DFT results

[BEEF-vdW] MgZnSeTe (R3m, No. 160): lowest optical phonon at the zone centre (negative if imaginary) = 40.32 cm⁻¹
[PET-MAD-S 1.6 (machine-learned potential)] K3AuI2 (I4/mmm, No. 139): lowest optical phonon at the zone centre (negative if imaginary) = 21.78 cm⁻¹
[DFT-PBEsol] BaZrP2O8 (P-3m1): lowest optical phonon at the zone centre (negative if imaginary) = -45.46 cm⁻¹
[MACE-MPA-0 (machine-learned potential)] YScGe2O7 (C2, No. 5), -0.8% biaxial strain in the (001) plane: lowest optical phonon at the zone centre (negative if imaginary) = 85.71 cm⁻¹
[DFT-PBEsol] silver metaborate (AgBO2) (I-42d, No. 122): lowest optical phonon at the zone centre (negative if imaginary) = 105.4 cm⁻¹
[DFT (r2SCAN)] CoInSi (P2_1/m, No. 11), +3% biaxial strain in the (010) plane, other dimensions held: lowest optical phonon at the zone centre (negative if imaginary) = 96.82 cm⁻¹
[DFT (r2SCAN)] SnGe4Si (Imm2, No. 44), at 4.5 GPa: lowest optical phonon at the zone centre (negative if imaginary) = 60.13 cm⁻¹
[DFT (r2SCAN)] BN (F-43m), -1.5% uniaxial strain along [111]: lowest optical phonon at the zone centre (negative if imaginary) = 1042 cm⁻¹, mean lattice thermal conductivity at 300 K = 875.2 W/(m K), lattice thermal conductivity across the c axis at 300 K = 854.9 W/(m K), lattice thermal conductivity along the c axis at 300 K = 915.9 W/(m K), mean lattice thermal conductivity at 300 K with a single isotope of each element = 1936 W/(m K); vs experiment: unstrained BN (cubic, F-43m): thermal conductivity 740 W/(m K) (296 K); unstrained BN (zincblende, F-43m): thermal conductivity 7.4 W/(cm K)
[r2SCAN+D3(BJ)] zirconium disulfide (ZrS2) (P6_3mc, No. 186), -4.5% biaxial strain in the (0001) plane, other dimensions held: lowest optical phonon at the zone centre (negative if imaginary) = 28.24 cm⁻¹
[PET-OMat-S+D3(BJ) (machine-learned potential)] indium arsenate (InAsO4) (Cmcm, No. 63): lowest optical phonon at the zone centre (negative if imaginary) = 77.14 cm⁻¹, mean lattice thermal conductivity at 300 K = 8.460 W/(m K), mean lattice thermal conductivity at 300 K with a single isotope of each element = 8.468 W/(m K)
[DFT-PBEsol] Cs2SrMgI2Br4 (I4/mmm, No. 139): lowest optical phonon at the zone centre (negative if imaginary) = -28.78 cm⁻¹, mean electronic relative permittivity = 3.349, long-wavelength refractive index (mean over directions) = 1.830, birefringence (extraordinary less ordinary index) = 0.034
[DFT (r2SCAN)] Al5P4Sb (Imm2, No. 44), on the lattice of Ga5P4Sb: lowest optical phonon at the zone centre (negative if imaginary) = 74.79 cm⁻¹
[DFT-PBEsol] TaNbCuAl3 (R3m, No. 160), -1% uniaxial strain along [1-100]: lowest optical phonon at the zone centre (negative if imaginary) = 122.3 cm⁻¹
[DFT-PBEsol] RuPSe (P21/c), +2.25% biaxial strain in the (001) plane, other dimensions held: lowest optical phonon at the zone centre (negative if imaginary) = 129.9 cm⁻¹
[PET-OMAD-S (machine-learned potential)] NbTaSi2C4 (P3m1), -2.4% uniaxial strain along [11-20], other dimensions held: lowest optical phonon at the zone centre (negative if imaginary) = 66.94 cm⁻¹
[DFT (r2SCAN)] Cs3K2AgSb2 (R-3m, No. 166), -1.5% biaxial strain in the (0001) plane: lowest optical phonon at the zone centre (negative if imaginary) = 37.57 cm⁻¹
[GAM] CdHg2ZnTe4 (P-4m2), +2% biaxial strain in the (110) plane, other dimensions held: lowest optical phonon at the zone centre (negative if imaginary) = 21.88 cm⁻¹
[DFT (r2SCAN)] Sr2OTe (P4/nmm, No. 129): lowest optical phonon at the zone centre (negative if imaginary) = 49.45 cm⁻¹, mean lattice thermal conductivity at 300 K = 4.222 W/(m K), lattice thermal conductivity across the c axis at 300 K = 4.751 W/(m K), lattice thermal conductivity along the c axis at 300 K = 3.165 W/(m K), mean lattice thermal conductivity at 300 K with a single isotope of each element = 4.280 W/(m K)
[DFT-PBEsol] RbK2TlBr4 (P2/m, No. 10), +2.4% biaxial strain in the (001) plane: lowest optical phonon at the zone centre (negative if imaginary) = 29.38 cm⁻¹, mean electronic relative permittivity = 3.060, long-wavelength refractive index (mean over directions) = 1.749
[DFT (r2SCAN)] anatase-type TaNO, -1.5% biaxial strain in the (001) plane: lowest optical phonon at the zone centre (negative if imaginary) = 111.2 cm⁻¹
[PET-OMat-S (machine-learned potential)] Co2ZrGe2 (I4/mmm), +0.8% biaxial strain in the (110) plane: lowest optical phonon at the zone centre (negative if imaginary) = 123.7 cm⁻¹
[DFT (r2SCAN)] Ge4AsP3 (I4mm, No. 107), at 6 GPa: lowest optical phonon at the zone centre (negative if imaginary) = 80.34 cm⁻¹
[SG4] GaAlS2Se (Cm, No. 8), +1% biaxial strain in the (100) plane: lowest optical phonon at the zone centre (negative if imaginary) = 81.71 cm⁻¹, mean electronic relative permittivity = 6.039, long-wavelength refractive index (mean over directions) = 2.458
[hybrid DFT (HSE06)] Al4Nb7Mo (I4/mmm, No. 139): lowest optical phonon at the zone centre (negative if imaginary) = 64.46 cm⁻¹